Computed values

r²SCAN gives an O atom (bonded to 2 In and 1 Ga; 3.27 Å from the defect) at an O vacancy (charge 0; the missing O was bonded to 1 In, 1 Ga and 2 Zn; nearest metals Ga at 1.5 Å, Zn at 1.7 Å, In at 2.3 Å, Zn at 2.6 Å and Zn at 3.3 Å) in amorphous InGaZnO4 (remark: such values missed their lab check; a learned potential made the glass) a ¹⁷O quadrupole coupling constant (C_Q) of 4.59 MHz and an electric field gradient asymmetry parameter of 0.20.